Formula, Space group, Case, Functional, Remark, Result
Al1 Mn1 Os1, P4/nmm, "uniaxial strain ∥ [100]: +2%, transverse dimensions constant", PET-OMat-S (machine-learned potential), -, strain energy 6.055 meV/atom; uniaxial stress (tension positive) 7.248 GPa
B2 TiCo, Pm-3m, +3% biaxial strain in the (110) plane, MEAM (force field), -, strain energy 23.43 meV/atom; avg. in-plane stress (+ = tension) 9.353 GPa
Cd2 Pb2 S3 Te1, Cm, +1.6% uniaxial deformation along [010], LDA, doubtful: it relaxed to a cell whose proportions differ from the given one's by over 8%, strain energy 1.268 meV/atom; uniaxial stress (tension positive) 1.079 GPa
Ge2 Pb1 Te3, Cm, "(001) biaxial strain, ε = +1%", SevenNet-0 (machine-learned potential), doubtful: it relaxed to a cell whose proportions differ from the given one's by over 8%, strain energy 0.861 meV/atom; avg. in-plane stress (+ = tension) 0.398 GPa